body-centered tetragonal indium
functional: r2SCAN+D3(BJ)-ATM
remark: doubtful
D(E) averaged from about 0.4 eV below to about 0.4 eV above EF: 0.393 states/eV per atom

In₃PAs₂ [No. 164], neutral native As interstitial, 24-atom cell
functional: DFT-PBEsol
remark: doubtful: a label or description may not fit the structure that was computed
D(E) averaged from about 0.4 eV below to about 0.4 eV above EF: 0.383 states/eV per atom

LaNiCu₂ [No. 160]
functional: GAM
D(E) averaged from about 0.4 eV below to about 0.4 eV above EF: 0.723 states/eV per atom

ZrPtGa₂ [No. 62]
functional: r2SCAN+SOC
D(E) averaged from about 0.4 eV below to about 0.4 eV above EF: 0.225 states/eV per atom

NbRh [No. 123], Mo dopant on a Rh site, 1 in 16
functional: HISS
D(E) averaged from about 0.4 eV below to about 0.4 eV above EF: 0.586 states/eV per atom

Ti₆Pb₂O [No. 164], In dopant on a Pb site, 1 in 6
functional: DFT (LDA)
D(E) averaged from about 0.4 eV below to about 0.4 eV above EF: 1.073 states/eV per atom

Ba₂AuZn₃ [No. 69], Cd dopant on an Au site, 1 in 4
functional: vdW-DF2
D(E) averaged from about 0.4 eV below to about 0.4 eV above EF: 0.755 states/eV per atom

Ca2RhPdSn4 [Amm2], neutral Ca-on-Rh antisite, 32-atom cell
functional: DFT-PBEsol
D(E) averaged from about 0.4 eV below to about 0.4 eV above EF: 0.413 states/eV per atom

ZrTa₃Ir₄Si₄ [No. 6], neutral Ta-site vacancy (next to 6 Ir, 5 Si, 2 Ta and 2 Zr), 24-atom cell
functional: DFT-HSE06
D(E) averaged from about 0.4 eV below to about 0.4 eV above EF: 0.373 states/eV per atom

Sn5Ge11 [Cm], P substituting for Sn (site 1 of 5), 1 in 15
functional: HSE12
D(E) averaged from about 0.4 eV below to about 0.4 eV above EF: 0.092 states/eV per atom

IrCuO4 [I41md]
functional: v2-sregTM
D(E) averaged from about 0.4 eV below to about 0.4 eV above EF: 0.584 states/eV per atom

Ta₂W [No. 12], Mo dopant on a W site, 1 in 12
functional: WC
D(E) averaged from about 0.4 eV below to about 0.4 eV above EF: 0.933 states/eV per atom

Sn₄GeSe₁₀ [No. 164], In dopant on a Sn site (site 2 of 2), 1 in 12
functional: rVV10
remark: doubtful: it relaxed to a cell whose proportions differ from the given one's by over 8%
D(E) averaged from about 0.4 eV below to about 0.4 eV above EF: 0.431 states/eV per atom

V8O [P42/mnm]
functional: DFT-PBEsol
D(E) averaged from about 0.4 eV below to about 0.4 eV above EF: 0.901 states/eV per atom
VRH shear modulus G: 74.50 GPa
E_VRH: 200.4 GPa
C11: 317.9 GPa
C12: 178.0 GPa
C13: 149.6 GPa

Ba₃V₂O₃S₄ [No. 173]
functional: DFT (LDA)
D(E) averaged from about 0.4 eV below to about 0.4 eV above EF: 0.294 states/eV per atom
spin polarisation in the vicinity of the Fermi level: 65.64 %
maximum local spin moment: 1.418 μB

LaPt₃B [No. 99]
functional: OFR2
D(E) averaged from about 0.4 eV below to about 0.4 eV above EF: 0.184 states/eV per atom